Calculated properties

At the DFT-r2SCAN level, Ca4CuAg [C2/c] shows an Im ε_inter at ħω = 3 eV of 2.4 and an Im ε_inter at ħω = 5 eV of 2.3.
At the DFT-r2SCAN level, ordered Sc1.5Al0.5N [P6_3/mmc] shows an Im ε_inter at ħω = 3 eV of 8.5 and an Im ε_inter at ħω = 5 eV of 7.7.